CaO<sub>4</sub>Sr (C2) by DFT (r2SCAN) (remark: signs depend on the cell's orientation) => Pockels coefficient (r32) 0.55 pm/V, Pockels coefficient (r43) 0.52 pm/V, Pockels coefficient (r63) -0.49 pm/V, Pockels coefficient (r52) -0.39 pm/V, Pockels coefficient (r22) -0.23 pm/V, Pockels coefficient (r41) -0.21 pm/V